First-principles data

| formula | symmetry | case | theory | result |
|---|---|---|---|---|
| ordered Hf$_{0.75}$Ti$_{0.25}$SeTe | P3m1 | - | r2SCAN+D3(BJ)-ATM | density of states within about 0.4 eV of the Fermi energy 0.303 states/eV per atom |
| Sc4Ag2ZnGa | R-3m | (11-20) surface, 11.8 Å film | hybrid DFT (HSE06) | calculated band gap 0.00 eV |
| LaSc$_3$Al$_8$ intermetallic | P3m1 | niobium substitutional on scandium (next to 12 Al, 1 La and 3 Sc), 1 out of 9 | hybrid DFT (HSE06) | density of states within about 0.4 eV of the Fermi energy 0.418 states/eV per atom |
| Pb4S3Te | Amm2 | I substituting for Te, 1 in 4 | DFT (PBEsol) | unit cell dimension a 4.253 angstrom; unit-cell edge length b 12.13 angstrom; c lattice constant 8.642 angstrom; average distance from the impurity site to the 6 nearest atoms 3.240 angstrom; volumetric strain based on volume per atom 0.620 % |
| Ti$_2$WAl intermetallic | Fm$\bar{3}$m | hafnium substitutional on titanium, 1 out of 16 | DFT (PBEsol) | density of states within about 0.4 eV of the Fermi energy 0.671 states/eV per atom |
| CdHfF6 | Fm-3m | - | HISS+SOC | calculated band gap 9.00 eV |
| B$_3$N$_2$P | C222 | - | hybrid DFT (HSE06) | calculated widest band gap in the vicinity of the Fermi level 2.424 eV; calculated energy gap between occupied and unoccupied states 2.424 eV |
| CaCu11Si | P-1 | neutral Cu vacancy (next to 1 Ca, 12 Cu and 1 Si), 26-atom cell | hybrid DFT (HSE06) | density of states within about 0.4 eV of the Fermi energy 0.242 states/eV per atom |